{"compound": "isolated Ar⁰–Ti⁰ atom pair", "system": "lowest state found, E(AB) − E(A) − E(B)", "method": "scalar-relativistic LDA", "remark": "not checked against measurements", "pair interaction energy at an interatomic distance of 1.1 Å [eV]": 54.43, "pair interaction energy at an interatomic distance of 1.2 Å [eV]": 36.86, "pair interaction energy at an interatomic distance of 1.3 Å [eV]": 24.98, "pair interaction energy at an interatomic distance of 1.4 Å [eV]": 16.82, "pair interaction energy at an interatomic distance of 1.5 Å [eV]": 11.18, "pair interaction energy at an interatomic distance of 1.6 Å [eV]": 7.304}
{"compound": "isolated P⁰–Pd⁰ atom pair", "system": "lowest state found, E(AB) − E(A) − E(B)", "method": "scalar-relativistic LDA", "remark": "not checked against measurements", "pair interaction energy at an interatomic distance of 1.2 Å [eV]": 34.31, "pair interaction energy at an interatomic distance of 1.3 Å [eV]": 19.88, "pair interaction energy at an interatomic distance of 1.4 Å [eV]": 10.63, "pair interaction energy at an interatomic distance of 1.5 Å [eV]": 4.774, "pair interaction energy at an interatomic distance of 1.6 Å [eV]": 1.094, "pair interaction energy at an interatomic distance of 1.8 Å [eV]": -2.459}